At the HSE06 level, NiCo3Ti4 (space group Amm2, #38) shows a volume of 13.0 Å^3/atom.
According to rVV10, C18H10S4 (space group P-1, #2) (remark: doubtful: the cell isn't fully relaxed) has a volume of 11.8 Å^3/atom.